Relaxed structures from a DFT study of these cases:
- interstitial I in NiSi (Pnma)
- a neutral Ni vacancy in NiSi (Pnma)
- I trapped at a vacancy of Ni in NiSi (Pnma)
- a neutral Si vacancy in NiSi (Pnma)
- I trapped at a vacancy of Si in NiSi (Pnma)
- I migration by the interstitial mechanism in NiSi (Pnma); at rest I takes a site of Si and pushes that atom out

They can include metastable forms, forms that only their symmetry keeps from distorting, and reference structures, such as a clean host or a free molecule. Many lattices were held, and may come from another functional. Learned potentials proposed many of the starting structures, and made any amorphous part.

A supercell (1 I, 48 Ni and 48 Si atoms), relaxed in r2SCAN:
97
Lattice="0 0 -11.1441 0 -10.0322 -5.572 -10.2128 0 -5.572" pbc="T T T"
Ni -10.156 -9.211 -21.195
Si -9.271 -5.976 -19.152
Si -9.282 -9.19 -18.998
Ni -7.696 -7.525 -18.449
Ni -10.167 -4.443 -17.93
Ni -5.176 -7.478 -17.763
Si -6.725 -9.178 -17.194
Si -6.773 -5.85 -17.16
Si -1.644 -9.137 -17.083
Si -8.56 -7.501 -16.266
Si -3.477 -7.529 -16.267
Si -8.598 -4.215 -16.21
Si -8.598 -0.838 -16.229
Ni -10.164 -9.117 -15.718
Ni -5.074 -5.873 -15.668
Ni -5.094 -9.095 -15.638
Ni -10.164 -5.865 -15.628
Ni -10.025 -2.536 -15.21
Ni -7.575 -9.164 -15.01
Ni -7.624 -5.874 -14.955
Ni -2.524 -5.894 -15.013
Ni -7.608 -2.51 -14.968
Ni -2.5 -9.172 -14.927
Si -6.045 -0.82 -14.458
Si -6.02 -7.489 -14.354
Si -0.913 -7.531 -14.377
Si -6.067 -4.214 -14.435
Si -4.312 -2.636 -13.662
Si -9.245 -9.087 -13.587
Si -4.204 -5.877 -13.489
Si -4.214 -9.171 -13.422
Si -9.297 -5.879 -13.419
Si -9.212 -2.505 -13.193
Ni -2.612 -4.315 -12.989
Ni -7.694 -7.515 -12.871
Ni -2.605 -7.516 -12.879
Ni -7.665 -0.814 -12.858
Ni -7.683 -4.197 -12.848
Ni -5.119 -0.743 -12.309
Ni -5.167 -7.505 -12.184
Ni -0.04 -7.511 -12.193
Ni -5.16 -4.206 -12.215
Ni -3.428 -2.35 -11.715
Si -6.778 -9.2 -11.625
Si -1.667 -9.161 -11.611
Si -1.646 -5.871 -11.592
Si -6.743 -5.85 -11.611
Si -6.721 -2.491 -11.626
I -1.089 -2.523 -11.582
Si -8.561 -7.558 -10.697
Si -3.476 -7.49 -10.695
Si -8.551 -4.199 -10.654
Si -8.535 -0.807 -10.662
Si -3.52 -4.312 -10.621
Si -3.716 -0.769 -10.253
Ni -5.09 -9.165 -10.153
Ni -10.159 -5.943 -10.144
Ni -5.085 -5.862 -10.079
Ni -10.169 -2.514 -10.099
Ni -5.112 -2.599 -10.011
Ni -7.631 -9.196 -9.408
Ni -2.565 -9.17 -9.432
Ni -7.602 -5.866 -9.436
Ni -2.497 -5.855 -9.379
Ni -7.591 -2.502 -9.442
Ni -2.517 -2.559 -9.277
Si -6.076 -7.496 -8.857
Si -0.93 -7.522 -8.816
Si -6.038 -4.222 -8.772
Si -6.016 -0.827 -8.832
Si -0.876 -4.257 -8.676
Si -0.873 -0.796 -8.687
Si -4.365 -9.021 -8.022
Si -9.243 -2.522 -7.956
Si -4.199 -5.848 -7.883
Si -4.211 -2.537 -7.826
Ni -2.62 -7.536 -7.315
Ni -7.714 -4.185 -7.284
Ni -2.605 -4.217 -7.264
Ni -7.691 -0.861 -7.306
Ni -2.622 -0.816 -7.29
Ni -10.152 -0.586 -6.799
Ni -0.045 -7.583 -6.63
Ni -5.172 -4.206 -6.591
Ni -5.176 -0.831 -6.627
Ni -0.044 -4.234 -6.523
Ni -0.043 -0.777 -6.528
Si -1.643 -2.505 -6.06
Si -1.645 -5.903 -6.043
Si -6.79 -2.518 -6.032
Si -3.469 -4.214 -5.104
Si -3.487 -0.829 -5.13
Ni -5.082 -2.509 -4.585
Ni -2.505 -2.515 -3.87
Si -0.905 -4.256 -3.36
Si -0.861 -0.774 -3.385
Si -2.732 -0.536 -1.862

A supercell (1 I, 48 Ni and 48 Si atoms), relaxed in r2SCAN:
97
Lattice="0 0 -11.1441 0 -10.0322 -5.572 -10.2128 0 -5.572" pbc="T T T"
Ni -10.197 -9.165 -21.217
Si -9.355 -5.878 -19.076
Si -9.342 -9.18 -18.997
Ni -7.717 -7.481 -18.45
Ni -5.136 -7.508 -17.779
Si -6.776 -9.145 -17.175
Si -6.724 -5.883 -17.125
Si -8.606 -7.529 -16.288
Si -3.439 -7.515 -16.281
Si -8.629 -4.331 -16.129
Si -8.635 -0.688 -16.112
Ni -10.18 -9.187 -15.681
Ni -5.044 -9.128 -15.729
Ni -10.194 -5.879 -15.647
Ni -5.033 -5.892 -15.649
Ni -2.488 -9.165 -15.009
Ni -7.636 -9.131 -15.005
Ni -2.489 -5.893 -14.97
Ni -7.664 -5.954 -14.936
Ni -7.817 -2.517 -14.824
Si -6.006 -7.539 -14.374
Si -0.906 -7.512 -14.393
Si -6.106 -4.512 -14.183
Si -6.106 -0.496 -14.181
Si -9.36 -9.175 -13.508
Si -4.159 -9.125 -13.548
Si -9.346 -5.874 -13.43
Si -4.154 -5.875 -13.441
Si -9.404 -2.512 -13.35
Si -4.023 -2.509 -13.145
Ni -7.719 -7.569 -12.875
Ni -2.577 -7.506 -12.889
Ni -2.566 -4.218 -12.888
Ni -2.569 -0.799 -12.888
Ni -7.771 -4.203 -12.803
Ni -7.769 -0.819 -12.806
Ni -5.135 -7.541 -12.203
Ni -0.07 -7.513 -12.196
Ni -5.153 -4.211 -12.155
Ni -0.042 -4.188 -12.219
Ni -5.152 -0.798 -12.154
Si -1.633 -9.166 -11.633
Si -6.77 -5.903 -11.604
Si -1.619 -5.842 -11.612
Si -6.757 -2.507 -11.616
Si -1.639 -2.505 -11.611
Si -6.721 -9.163 -11.548
Si -8.604 -7.517 -10.712
Si -3.439 -7.532 -10.706
Si -3.448 -4.197 -10.669
Si -3.449 -0.816 -10.668
Si -8.585 -4.197 -10.635
Si -8.585 -0.817 -10.638
Ni -5.042 -5.917 -10.159
Ni -5.027 -9.16 -10.076
Ni -10.179 -5.864 -10.107
Ni -10.18 -2.508 -10.135
Ni -5.054 -2.507 -10.108
Ni -0.024 -2.511 -10.016
Ni -2.485 -9.154 -9.401
Ni -7.664 -9.091 -9.362
Ni -7.634 -5.908 -9.433
Ni -2.487 -5.876 -9.438
Ni -7.568 -2.503 -9.385
Ni -2.519 -2.504 -9.421
Si -5.998 -4.288 -8.932
Si -6.003 -0.722 -8.931
Si -6.004 -7.505 -8.809
Si -0.908 -7.529 -8.825
Si -0.919 -4.204 -8.812
Si -0.917 -0.809 -8.815
Si -4.158 -5.924 -7.979
Si -9.388 -2.51 -8.029
Si -4.149 -9.175 -7.874
Si -4.16 -2.51 -7.887
Ni -7.684 -4.412 -7.385
Ni -7.683 -0.597 -7.383
Ni -2.577 -7.543 -7.318
Ni -2.603 -4.197 -7.339
Ni -2.603 -0.822 -7.338
Si -6.515 -2.506 -7.188
Ni -5.1 -4.351 -6.731
Ni -5.099 -0.663 -6.726
Ni -0.069 -7.537 -6.624
Ni -0.083 -4.203 -6.584
Ni -0.082 -0.815 -6.587
Si -1.634 -5.88 -6.06
Ni -8.431 -2.503 -6.083
Si -1.622 -9.203 -6.04
Si -1.705 -2.508 -6.03
Si -3.373 -4.323 -5.182
Si -3.365 -0.701 -5.18
I -5.52 -2.499 -4.48
Ni -2.543 -2.512 -3.855
Si -0.917 -4.186 -3.285
Si -0.921 -0.829 -3.285
Ni -0.041 -0.823 -1.075

A supercell (1 I, 48 Ni and 48 Si atoms), relaxed in r2SCAN:
97
Lattice="0 0 -11.1441 0 -10.0322 -5.572 -10.2128 0 -5.572" pbc="T T T"
Ni -10.084 -9.176 -21.157
Si -9.268 -5.846 -19.063
Si -9.264 -9.172 -18.982
Ni -7.696 -7.508 -18.454
Ni -10.186 -4.226 -17.763
Ni -5.195 -7.457 -17.747
Si -6.759 -9.182 -17.197
Si -6.769 -5.824 -17.19
Si -8.508 -7.477 -16.274
Si -3.539 -7.474 -16.207
Si -8.531 -4.163 -16.241
Si -8.478 -0.837 -16.185
Ni -5.116 -9.126 -15.657
Ni -10.12 -9.029 -15.722
Ni -10.146 -5.87 -15.661
Ni -5.088 -5.836 -15.671
Ni -10.081 -2.53 -15.583
Ni -7.603 -9.182 -14.998
Ni -7.603 -5.827 -14.986
Ni -2.517 -5.815 -14.98
Ni -7.578 -2.507 -14.952
Ni -2.559 -9.108 -14.88
Si -6.047 -7.494 -14.386
Si -0.882 -7.481 -14.371
Si -6.028 -4.185 -14.403
Si -5.978 -0.833 -14.367
Si -9.279 -9.178 -13.506
Si -9.268 -5.86 -13.492
Si -4.226 -5.849 -13.493
Si -4.291 -2.628 -13.478
Si -4.231 -9.18 -13.434
Si -9.263 -2.534 -13.405
Ni -7.699 -7.546 -12.879
Ni -2.607 -7.437 -12.921
Ni -7.691 -4.201 -12.883
Ni -2.636 -4.236 -12.872
Ni -7.692 -0.837 -12.856
Ni -10.187 -7.476 -12.191
Ni -5.178 -7.5 -12.211
Ni -0.012 -7.46 -12.2
Ni -5.191 -4.245 -12.175
Ni -5.166 -0.836 -12.197
Si -1.641 -9.068 -11.707
Si -6.732 -9.19 -11.608
Si -6.769 -5.878 -11.619
Si -1.63 -5.86 -11.585
Si -6.761 -2.521 -11.625
Si -1.589 -2.964 -11.361
Si -3.497 -7.468 -10.751
Si -8.533 -7.542 -10.669
Si -8.509 -4.232 -10.704
Ni -1.592 -0.837 -10.701
Si -3.538 -4.231 -10.633
Si -8.533 -0.839 -10.639
Si -3.757 -0.837 -10.39
Ni -10.12 -2.681 -10.153
Ni -5.053 -9.196 -10.096
Ni -5.089 -5.868 -10.099
Ni -10.148 -5.833 -10.089
Ni -5.118 -2.582 -10.083
Ni -2.542 -9.025 -9.487
Ni -7.58 -9.192 -9.38
Ni -7.603 -5.876 -9.414
Ni -2.517 -5.891 -9.408
Ni -7.604 -2.522 -9.425
Ni -2.562 -2.594 -9.308
Si -6.029 -7.514 -8.828
Si -0.906 -7.502 -8.78
Si -6.05 -4.209 -8.813
Si -0.883 -4.219 -8.797
Si -6.019 -0.835 -8.836
Si -0.837 -0.836 -8.658
Si -4.29 -9.078 -7.903
Si -4.229 -5.857 -7.92
Si -9.282 -2.527 -7.937
Si -4.232 -2.526 -7.861
Ni -2.609 -4.271 -7.35
Ni -2.635 -7.472 -7.299
Ni -7.7 -4.158 -7.306
Ni -7.653 -0.837 -7.305
Ni -2.596 -0.837 -7.278
Ni -5.178 -4.2 -6.638
Ni -0.013 -4.245 -6.63
Ni -9.983 -0.835 -6.625
Ni -5.146 -0.833 -6.622
Ni -0.034 -0.83 -6.541
Si -1.637 -2.639 -6.138
Si -1.632 -5.844 -6.013
Si -6.731 -2.509 -6.034
Si -1.59 -8.744 -5.792
Si -3.496 -4.235 -5.177
Si -3.486 -0.831 -5.095
Ni -5.05 -2.505 -4.525
Si -1.076 -0.839 -4.446
Ni -2.539 -2.67 -3.919
Si -0.907 -4.201 -3.208
I -2.004 -0.843 -1.999

A supercell (1 I, 48 Ni and 48 Si atoms), relaxed in r2SCAN:
97
Lattice="0 0 -11.1441 0 -10.0322 -5.572 -10.2128 0 -5.572" pbc="T T T"
Ni -10.155 -9.198 -21.246
Si -9.296 -9.185 -19.06
Si -9.019 -5.918 -18.968
Ni -7.65 -7.602 -18.439
Ni -5.168 -7.557 -17.784
Si -6.729 -9.235 -17.174
Si -6.707 -5.932 -17.14
Si -3.492 -7.589 -16.309
Si -8.561 -7.548 -16.229
Si -8.431 -4.238 -16.194
Si -8.573 -0.813 -16.215
Ni -10.165 -9.202 -15.677
Ni -5.068 -9.196 -15.671
Ni -10.175 -2.528 -15.668
Ni -10.209 -5.901 -15.589
Ni -5.053 -5.873 -15.646
Ni -2.598 -5.987 -15.068
Ni -7.613 -9.222 -14.988
Ni -2.527 -9.195 -14.988
Ni -7.604 -5.9 -14.95
Ni -7.619 -2.506 -14.985
Si -0.923 -7.621 -14.439
Si -6.019 -7.544 -14.393
Si -5.985 -4.189 -14.402
Si -6.005 -0.843 -14.406
Si -9.296 -9.178 -13.474
Si -4.216 -9.19 -13.476
Si -4.177 -5.851 -13.454
Si -9.299 -2.518 -13.464
Si -4.189 -2.511 -13.452
Si -9.309 -5.874 -13.434
Ni -0.914 -5.647 -13.393
Ni -2.621 -7.574 -12.887
Ni -7.696 -7.531 -12.877
Ni -7.693 -4.205 -12.938
Ni -7.7 -0.818 -12.936
Ni -2.608 -0.812 -12.874
Ni -2.577 -4.067 -12.753
Ni -0.014 -7.579 -12.157
Ni -5.167 -7.52 -12.209
Ni -5.128 -4.193 -12.204
Ni -5.141 -0.841 -12.207
Si -6.726 -5.852 -11.653
Si -0.281 -4.31 -11.72
Si -6.704 -2.511 -11.725
Si -6.75 -9.159 -11.58
Si -1.639 -9.201 -11.608
Si -1.739 -2.357 -11.492
Si -1.807 -6.077 -11.407
Si -8.523 -4.199 -10.778
Si -8.548 -0.797 -10.784
Si -8.556 -7.519 -10.671
Si -3.556 -7.56 -10.648
Si -3.494 -4.177 -10.61
Si -3.505 -0.818 -10.643
Ni -5.075 -9.218 -10.1
Ni -10.126 -5.861 -10.121
Ni -5.078 -5.86 -10.091
Ni -5.059 -2.497 -10.096
Ni -7.526 -2.477 -9.627
Ni -7.56 -5.826 -9.46
Ni -7.599 -9.187 -9.405
Ni -2.55 -9.172 -9.418
Ni -2.515 -2.496 -9.353
Ni -2.557 -5.888 -9.326
Si -0.909 -7.57 -8.774
Si -6.002 -7.535 -8.837
Si -5.96 -4.166 -8.843
Si -0.931 -4.195 -8.777
Si -6.004 -0.822 -8.834
Si -0.914 -0.822 -8.838
Si -4.215 -9.213 -7.901
Si -4.235 -5.873 -7.864
I -9.231 -2.564 -7.934
Si -4.205 -2.491 -7.885
Ni -2.617 -7.555 -7.319
Ni -2.618 -4.197 -7.296
Ni -2.603 -0.797 -7.337
Ni -7.659 -0.741 -7.253
Ni -7.542 -4.278 -7.229
Ni -0.045 -0.823 -6.67
Ni -0.032 -7.539 -6.599
Ni -5.121 -4.168 -6.625
Ni -0.064 -4.171 -6.608
Ni -5.163 -0.823 -6.641
Si -1.627 -5.885 -6.069
Si -1.686 -2.467 -6.113
Si -1.651 -9.18 -6.028
Si -6.691 -2.482 -6.013
Si -3.483 -0.79 -5.163
Si -3.475 -4.185 -5.088
Ni -0.009 -2.439 -4.634
Ni -5.042 -2.51 -4.504
Ni -2.555 -2.382 -3.869
Si -1.264 -4.148 -3.779
Si -1.002 -0.73 -3.301
Ni -0.096 -0.739 -1.015

A supercell (1 I, 48 Ni and 48 Si atoms), relaxed in r2SCAN:
97
Lattice="0 0 -11.1441 0 -10.0322 -5.572 -10.2128 0 -5.572" pbc="T T T"
Ni -10.138 -9.129 -21.28
Si -9.292 -9.177 -19.048
Si -9.288 -5.852 -19.044
Ni -7.724 -7.523 -18.434
Ni -5.168 -7.479 -17.74
Si -6.767 -9.193 -17.193
Si -6.78 -5.853 -17.173
Si -8.587 -7.521 -16.252
Si -3.461 -7.482 -16.289
Si -8.55 -4.193 -16.263
Si -8.578 -0.838 -16.249
Ni -5.074 -9.164 -15.728
Ni -10.148 -5.844 -15.665
Ni -5.087 -5.844 -15.661
Ni -10.139 -2.575 -15.708
Ni -10.164 -9.205 -15.645
Ni -2.445 -9.097 -15.069
Ni -7.652 -9.171 -14.991
Ni -7.63 -5.861 -14.985
Ni -2.502 -5.863 -14.978
Ni -7.626 -2.5 -14.991
Si -6.063 -7.511 -14.426
Si -0.891 -7.505 -14.392
Si -6.064 -0.833 -14.382
Si -6.065 -4.247 -14.332
Si -4.204 -8.888 -13.539
Si -9.293 -5.855 -13.474
Si -4.209 -5.839 -13.48
Si -9.292 -2.532 -13.478
Si -9.308 -9.182 -13.449
Si -4.197 -2.574 -13.404
Ni -7.717 -7.515 -12.887
Ni -2.579 -7.434 -12.887
Ni -7.724 -4.185 -12.863
Ni -2.584 -4.242 -12.889
Ni -7.715 -0.836 -12.87
Ni -2.565 -0.837 -12.924
Ni -5.188 -7.47 -12.168
Ni -0.019 -7.495 -12.211
Ni -5.171 -4.217 -12.169
Ni -0.032 -4.203 -12.2
Ni -5.149 -0.83 -12.243
Si -1.619 -2.547 -11.669
Si -6.771 -9.179 -11.623
Si -1.583 -9.009 -11.58
Si -6.777 -5.849 -11.601
Si -1.62 -5.838 -11.577
Si -6.764 -2.506 -11.623
Si -3.391 -0.835 -10.847
Si -8.547 -7.512 -10.691
Si -3.465 -7.463 -10.681
Si -8.583 -4.184 -10.681
Si -3.467 -4.223 -10.72
Si -8.584 -0.838 -10.685
Ni -5.071 -2.534 -10.16
Ni -10.144 -5.859 -10.091
Ni -5.087 -5.864 -10.089
Ni -10.164 -2.503 -10.072
Ni -5.152 -9.005 -10.016
Ni -2.449 -2.608 -9.5
Ni -7.627 -9.206 -9.421
Ni -7.629 -5.842 -9.413
Ni -2.502 -5.837 -9.407
Ni -7.651 -2.526 -9.423
Ni -2.458 -9.064 -9.343
Si -0.751 -0.835 -9.042
Si -6.063 -4.188 -8.861
Si -6.18 -0.833 -8.947
Si -6.066 -7.455 -8.757
Si -0.878 -7.484 -8.812
Si -0.89 -4.194 -8.818
Ni -3.918 -0.835 -8.729
Si -4.206 -2.817 -7.972
Si -4.208 -5.865 -7.911
Si -9.304 -2.525 -7.876
Si -4.195 -9.126 -7.833
Ni -2.581 -7.461 -7.316
Ni -2.581 -4.27 -7.314
Ni -7.713 -4.189 -7.314
Ni -7.748 -0.834 -7.307
Si -2.256 -0.831 -7.294
Ni -5.34 -0.843 -6.792
Ni -0.018 -0.84 -6.688
Ni -0.031 -7.501 -6.627
Ni -5.185 -4.234 -6.597
Ni -0.018 -4.206 -6.638
Si -1.615 -9.157 -6.097
Si -6.777 -2.522 -6.052
Si -1.617 -5.862 -6.003
Si -1.582 -2.691 -6.01
Si -3.464 -4.242 -5.106
I -3.7 -0.835 -4.989
Ni -5.153 -2.695 -4.445
Ni -2.461 -2.636 -3.769
Si -0.881 -4.218 -3.24
Si -0.868 -0.836 -3.232
Ni -0.027 -0.836 -1.053

A supercell (1 I, 47 Ni and 48 Si atoms), relaxed in r2SCAN:
96
Lattice="0 0 -11.1441 0 -10.0322 -5.572 -10.2128 0 -5.572" pbc="T T T"
Ni -10.208 -9.022 -21.138
Si -9.288 -5.853 -19.044
Si -9.313 -9.09 -18.944
Ni -7.682 -7.48 -18.443
Ni -5.151 -7.515 -17.764
Si -6.731 -9.192 -17.234
Si -6.72 -5.839 -17.169
Si -1.742 -9.056 -17.121
Si -8.543 -7.482 -16.268
Si -8.578 -4.207 -16.298
Si -3.483 -7.507 -16.232
Ni -10.178 -9.165 -15.71
Ni -5.03 -9.189 -15.7
Ni -5.054 -5.857 -15.657
Ni -10.178 -5.832 -15.654
Ni -10.209 -2.686 -15.569
Si -8.779 -0.837 -15.169
Ni -7.558 -9.186 -15.062
Ni -2.508 -9.194 -14.956
Ni -7.595 -5.833 -14.986
Ni -2.542 -5.847 -14.964
Ni -7.595 -2.66 -14.954
Si -5.981 -7.533 -14.407
Si -5.966 -4.202 -14.373
Si -6.011 -0.834 -14.412
Si -0.946 -7.455 -14.31
Si -9.233 -8.876 -13.686
Si -4.19 -9.2 -13.467
Si -9.285 -5.855 -13.477
Si -4.202 -2.511 -13.453
Si -4.219 -5.874 -13.443
Si -9.307 -2.62 -13.37
Ni -7.646 -7.51 -12.888
Ni -2.626 -7.507 -12.85
Ni -7.679 -4.231 -12.872
Ni -2.633 -4.232 -12.889
Ni -7.741 -0.84 -12.95
Ni -2.586 -0.832 -12.88
Ni -5.159 -7.556 -12.193
Ni -5.15 -4.187 -12.191
Ni -0.07 -4.216 -12.209
Ni -5.157 -0.837 -12.21
Ni -0.057 -7.451 -12.138
Si -6.732 -2.513 -11.66
Si -6.752 -9.218 -11.589
Si -1.66 -9.181 -11.622
Si -6.719 -5.868 -11.595
Si -1.669 -5.847 -11.578
Si -1.747 -2.64 -11.549
Si -8.576 -7.5 -10.723
Si -3.501 -7.52 -10.677
Si -8.537 -4.222 -10.695
Si -3.485 -4.199 -10.659
Si -8.56 -0.836 -10.699
Si -3.421 -0.837 -10.711
Ni -5.071 -9.206 -10.082
Ni -10.177 -5.87 -10.08
Ni -5.055 -5.845 -10.084
Ni -10.177 -2.542 -10.137
Ni -5.031 -2.514 -10.125
Ni -7.558 -2.511 -9.489
Ni -2.546 -9.144 -9.405
Ni -7.595 -9.045 -9.379
Ni -7.598 -5.872 -9.411
Ni -2.543 -5.856 -9.394
Ni -2.509 -2.51 -9.383
Si -5.929 -0.832 -8.909
Si -5.971 -7.496 -8.802
Si -0.958 -7.489 -8.845
Si -5.985 -4.166 -8.838
Si -0.928 -0.835 -8.831
Si -0.944 -4.249 -8.739
Si -9.232 -2.834 -8.114
Si -4.207 -9.195 -7.881
Si -4.221 -5.834 -7.874
Si -4.192 -2.509 -7.894
Ni -7.504 -0.828 -7.415
Ni -2.629 -7.47 -7.32
Ni -7.646 -4.2 -7.316
Ni -2.625 -4.204 -7.278
Ni -2.585 -0.842 -7.299
Ni -0.066 -7.484 -6.636
Ni -0.054 -4.256 -6.567
Ni -5.158 -4.147 -6.622
I -9.778 -0.842 -6.627
Ni -5.127 -0.834 -6.629
Ni -0.046 -0.836 -6.619
Si -1.657 -2.527 -6.05
Si -1.668 -5.858 -6.001
Si -6.752 -2.483 -6.024
Si -3.499 -4.185 -5.104
Si -3.466 -0.839 -5.096
Ni -5.072 -2.5 -4.511
Ni -2.542 -2.558 -3.832
Si -1.098 -0.833 -3.558
Si -0.962 -4.211 -3.269

A supercell (1 I, 47 Ni and 48 Si atoms), relaxed in r2SCAN:
96
Lattice="0 0 -11.1441 0 -10.0322 -5.572 -10.2128 0 -5.572" pbc="T T T"
Ni -10.172 -9.096 -21.136
Si -9.307 -9.153 -18.982
Si -9.282 -5.852 -19.048
Ni -7.682 -7.495 -18.457
Ni -5.149 -7.537 -17.77
Si -6.732 -9.201 -17.229
Si -6.718 -5.852 -17.177
Si -1.733 -9.012 -17.067
Si -8.531 -7.479 -16.299
Si -8.579 -4.201 -16.255
Si -3.512 -7.513 -16.213
Si -8.552 -0.836 -15.956
Ni -10.159 -9.098 -15.769
Ni -5.05 -9.226 -15.681
Ni -10.173 -5.856 -15.661
Ni -5.064 -5.851 -15.656
Ni -10.175 -2.617 -15.567
Ni -7.568 -9.194 -15.049
Ni -7.593 -5.856 -14.984
Ni -2.543 -5.85 -14.973
Ni -2.506 -9.198 -14.943
Ni -7.607 -2.585 -14.933
Si -5.983 -7.539 -14.409
Si -5.986 -4.183 -14.389
Si -6.027 -0.835 -14.386
Si -0.924 -7.467 -14.344
Si -9.242 -8.805 -13.71
Si -4.198 -9.205 -13.465
Si -9.28 -5.856 -13.48
Si -4.188 -2.501 -13.46
Si -4.224 -5.859 -13.45
Si -9.305 -2.558 -13.41
Ni -7.642 -7.516 -12.86
Ni -2.625 -7.489 -12.88
Ni -7.679 -4.217 -12.886
Ni -2.632 -4.223 -12.883
Ni -7.723 -0.84 -12.9
Ni -2.562 -0.834 -12.879
Ni -5.163 -7.546 -12.201
Ni -0.043 -7.462 -12.182
Ni -5.149 -4.166 -12.197
Ni -0.06 -4.224 -12.183
Ni -5.149 -0.837 -12.202
Si -1.659 -9.154 -11.668
Si -6.732 -2.505 -11.653
Si -6.759 -9.204 -11.569
Si -6.718 -5.854 -11.6
Si -1.664 -5.852 -11.587
Si -1.738 -2.689 -11.497
Si -8.577 -7.505 -10.675
Si -3.499 -7.512 -10.699
Si -8.525 -4.225 -10.728
Si -8.569 -0.837 -10.695
Si -3.416 -0.837 -10.706
Si -3.513 -4.194 -10.639
Ni -10.163 -2.614 -10.198
Ni -5.066 -9.214 -10.083
Ni -5.063 -5.852 -10.083
Ni -10.174 -5.846 -10.087
Ni -5.049 -2.479 -10.106
Ni -7.569 -2.503 -9.475
Ni -7.605 -9.12 -9.356
Ni -2.549 -9.132 -9.433
Ni -2.544 -5.857 -9.403
Ni -7.595 -5.845 -9.408
Ni -2.508 -2.505 -9.37
Si -5.992 -7.515 -8.819
Si -0.973 -7.49 -8.839
Si -5.986 -4.159 -8.838
Si -0.926 -4.239 -8.772
Si -6 -0.833 -8.827
Si -0.874 -0.838 -8.84
Si -9.243 -2.908 -8.142
Si -4.191 -9.208 -7.887
Si -4.226 -5.852 -7.879
Si -4.197 -2.503 -7.888
Ni -2.631 -7.484 -7.312
Ni -7.642 -4.191 -7.29
Ni -2.625 -4.224 -7.308
Ni -7.62 -0.828 -7.271
Ni -2.579 -0.838 -7.318
I -10.168 -0.843 -7.017
Ni -0.056 -7.477 -6.61
Ni -5.161 -4.158 -6.628
Ni -0.042 -4.245 -6.612
Ni -5.137 -0.833 -6.625
Ni -0.052 -0.838 -6.614
Si -1.66 -2.552 -6.1
Si -1.666 -5.855 -6.01
Si -6.759 -2.495 -6.004
Si -3.496 -4.196 -5.126
Si -3.477 -0.837 -5.117
Ni -5.068 -2.492 -4.514
Ni -2.547 -2.568 -3.863
Si -1.125 -0.835 -3.871
Si -0.979 -4.213 -3.265

A supercell (1 I, 47 Ni and 48 Si atoms), relaxed in r2SCAN:
96
Lattice="0 0 -11.1441 0 -10.0322 -5.572 -10.2128 0 -5.572" pbc="T T T"
Si -9.314 -9.174 -19.036
Si -9.302 -5.883 -19.048
Ni -7.694 -7.517 -18.448
Ni -5.165 -7.52 -17.776
Si -6.741 -9.198 -17.206
Si -1.822 -8.985 -17.055
Si -6.731 -5.905 -17.126
Si -8.569 -7.532 -16.253
Si -3.547 -7.496 -16.219
Si -8.581 -4.233 -16.195
Si -8.51 -0.788 -16.161
Ni -10.153 -9.203 -15.69
Ni -5.081 -9.209 -15.665
Ni -10.175 -2.491 -15.684
Ni -0.002 -9.162 -15.642
Ni -10.177 -5.885 -15.647
Ni -5.065 -5.84 -15.649
Ni -7.611 -9.224 -15.007
Ni -7.611 -5.898 -14.958
Ni -2.544 -5.879 -14.986
Ni -7.626 -2.517 -14.99
Ni -2.541 -9.165 -14.928
Si -6.014 -7.54 -14.391
Si -0.918 -7.492 -14.365
Si -6.002 -4.175 -14.407
Si -5.99 -0.823 -14.4
Si -9.301 -9.162 -13.527
Si -4.226 -9.202 -13.451
Si -9.304 -5.89 -13.463
Si -4.199 -5.86 -13.456
Si -9.307 -2.509 -13.473
Si -4.166 -2.497 -13.445
Ni -7.701 -4.215 -12.951
Ni -7.695 -7.562 -12.873
Ni -2.608 -7.53 -12.873
Ni -2.597 -4.203 -12.875
Ni -7.698 -0.815 -12.941
Ni -2.488 -0.807 -12.8
Ni -5.149 -7.521 -12.198
Ni -0.041 -7.528 -12.184
Ni -5.134 -4.184 -12.213
Ni -5.122 -0.824 -12.206
Ni -0.095 -4.278 -12.147
Si -6.698 -2.516 -11.752
Si -1.642 -9.188 -11.617
Si -6.739 -5.867 -11.641
Si -1.649 -5.881 -11.597
Si -6.709 -9.131 -11.537
Si -1.708 -2.598 -11.548
Si -8.546 -4.235 -10.803
Si -8.528 -0.832 -10.781
Si -8.577 -7.511 -10.679
Si -3.473 -7.511 -10.696
Si -3.487 -4.199 -10.659
Si -3.48 -0.832 -10.635
Ni -10.208 -2.526 -10.174
Ni -5.038 -9.183 -10.072
Ni -10.166 -5.853 -10.106
Ni -5.061 -5.865 -10.11
Ni -5.051 -2.509 -10.105
Ni -7.515 -2.564 -9.668
Ni -7.614 -9.146 -9.375
Ni -2.53 -9.134 -9.41
Ni -2.515 -5.861 -9.412
Ni -7.613 -5.838 -9.434
Ni -2.502 -2.508 -9.394
Si -6.018 -7.502 -8.823
Si -0.917 -7.527 -8.809
Si -5.992 -4.199 -8.843
Si -0.912 -4.197 -8.839
Si -6.01 -0.845 -8.828
Si -0.93 -0.823 -8.807
Si -4.181 -9.187 -7.877
Si -4.213 -5.843 -7.905
I -9.146 -2.519 -7.912
Si -4.194 -2.516 -7.903
Ni -2.629 -7.462 -7.32
Ni -2.594 -4.198 -7.316
Ni -2.606 -0.827 -7.298
Ni -7.627 -4.327 -7.238
Ni -7.599 -0.688 -7.199
Ni -0.05 -4.192 -6.664
Ni -0.058 -7.539 -6.618
Ni -5.141 -4.167 -6.63
Ni -5.129 -0.857 -6.619
Ni -0.045 -0.828 -6.646
Si -1.658 -2.517 -6.078
Si -1.637 -5.844 -6.035
Si -6.704 -2.519 -6.013
Si -3.464 -4.189 -5.114
Si -3.455 -0.83 -5.092
Ni -5.036 -2.502 -4.497
Ni -2.499 -2.528 -3.83
Si -1.062 -0.784 -3.461
Si -1.004 -4.265 -3.315
Si -0.239 -0.55 -0.858
